Simulation summary

C-type Y2O3, complex formed by Si substituting for Y and Al substituting for Y, charge 0, spin 1/2, on the Y site with 6 O at a mean 2.28 Å and the Y site with 6 O at a mean 2.28 Å, about C1 symmetry, nucleus: Y with 6 O at 2.20 to 2.72 Å, with the most spin | HSE (remark: hardly checked against measurements for such a metal; this charge is never the stable one; the orbital term is left out, and may be large; the isotropic part lacks core polarization) | principal ⁸⁹Y hyperfine value (smallest in size): -80.6 MHz | principal ⁸⁹Y hyperfine value (middle in size): -81.7 MHz | principal ⁸⁹Y hyperfine value (largest in size): -94.9 MHz